{"formula": "gallium phosphide", "sg": "F-43m", "case": "knocked-on gallium atom, single 17.2 eV recoil along [-1 -0.72 0.65] in a 144-atom cell at 0 K, 4-fold P coordination, launched 11° from the vector to a bonded neighbour, initial line of flight passing 0.5 Å from the P atom 2.3 Å ahead", "xc": "r²SCAN molecular dynamics", "potential energy relative to the perfect crystal at 650.77 fs [eV]": 10.31}
{"formula": "tungsten disulfide", "case": "knocked-on tungsten atom, 2H polytype, 6-fold S-coordinated, 150-atom supercell at 0 K, r2SCAN+rVV10 lattice constants, recoil along [-1 0.5 0.5 0.29], 24° from the nearest bond direction, impact parameter 1.0 Å to the S atom 2.2 Å ahead, single trajectory at a 20.6 eV recoil", "xc": "DFT (r2SCAN)", "remark": "not checked against measurements", "maximum potential energy along the trajectory relative to the perfect crystal [eV]": 17.24}
{"formula": "GaN", "sg": "P63mc", "case": "recoiling N atom, wurtzite structure, bonded to 4 Ga, 192-atom cell at 0 K, kicked along [-1 0.57 0.43 0.55], 33° from pointing at a bonded neighbour, on a line that passes 1.1 Å from the Ga atom 1.6 Å ahead, one trajectory after a recoil of 17.2 eV", "xc": "DFT (r2SCAN)", "remark": "not checked against measurements", "maximum potential energy along the trajectory relative to the perfect crystal [eV]": 14.01}